Calculated properties

Compound; Space group; System; Functional; Remark; Result
Ti-Mo compound TiMo4; #166; -; r²SCAN; -; "resistivity rise at 300 K 0.39 % per K; resistivity at 77 K 0.79 μΩ cm; resistivity of 8nm wire along best of three axes at 300 K 17 μΩ cm; current weighted mean free path at 300 K 15 nm; Drude lifetime at 300 K 20 fs; electronic thermal conductivity by Wiedemann Franz at 300 K 97 W/(m K)"
Ag2BeSnS4 (silver beryllium tin sulfide); #121; hole transport; r²SCAN + SOC; The undoped crystal's own electrons and holes change the coefficient by 10 μV/K or more up to 10¹⁹ per cm³ at 900 K, and the second set's often at heavier doping and lower temperature too. Those values, of which some even have their sign reversed, hang on the gap, and on giving electrons and holes the same relaxation time. r2SCAN usually makes a gap too narrow. HSE06 gives these bands a gap of 1.45 eV; "highest power factor over relaxation time (300 K) 18 ×10¹⁰ W/(m K² s); highest power factor over relaxation time (600 K) 38 ×10¹⁰ W/(m K² s); highest power factor over relaxation time (900 K) 51 ×10¹⁰ W/(m K² s)"
CaNiP2O7; P-1; -; r²SCAN+U; -; energy of formation -2.6 eV per atom
La2PdO4 (lanthanum palladium oxide); #130; temp. 300 K; r²SCAN; -; "lattice thermal conductivity (a) 7.3 W/(m K); lattice thermal conductivity (b) 7.3 W/(m K); lattice thermal conductivity (c) 7.3 W/(m K)"
Zn2TeS; P-4m2; electrons; HSE06 + SOC; -; "Seebeck coefficient at 300 K (doping 1e+18 per cm³) -275 μV/K; Seebeck coefficient at 300 K (doping 1e+19 per cm³) -108 μV/K; Seebeck coefficient at 300 K (doping 1e+20 per cm³) -30 μV/K"
hexagonal Sb2Te; P-3m1; -; r²SCAN+rVV10; -; "mean phonon frequency 94 cm-1; Debye temperature of the mean phonon frequency 181 K; widest phonon gap 0 cm-1; zero point energy 17.6 meV/atom; isochoric specific heat at 298 K 0.198 J/(g K)"
CdSbS2Br; C2/m; -; r²SCAN; -; energy of formation -0.6 eV per atom
SrInAsO; P63mc; -; HSE06 + SOC; -; undoped carriers of each sign (900 K) 7.3e+14 per cm³
cubic perovskite CsCdF3; -; -; r²SCAN; -; "rms displacement along one axis at 0 K (Cs) 0.044 Å; rms displacement along one axis at 0 K (Cd) 0.037 Å; rms displacement along one axis at 0 K (F) 0.073 Å"
Hf3Ni3As4 (hafnium nickel arsenide); #220; temp. 300 K; r²SCAN; -; "cubic forces at classical thermal displacements percent of harmonic 15; four phonon percent of heat carrying phonons scattering 6; tunnelling percent of conductivity 8"
Ba4BiSbO; #107; temp. 600 K; r²SCAN+rVV10; -; "lattice thermal conductivity within one 100 nm grain (a) 0.68 W/(m K); lattice thermal conductivity within one 100 nm grain (b) 0.68 W/(m K); lattice thermal conductivity within one 100 nm grain (c) 0.41 W/(m K)"
Zn8TeSe7; #216; -; r²SCAN; -; "largest Pockels coefficient 2.98 pm/V; largest n3r 50.8 pm/V; largest n3r over the permittivity along the field 5.22 pm/V; refractive index 2.574"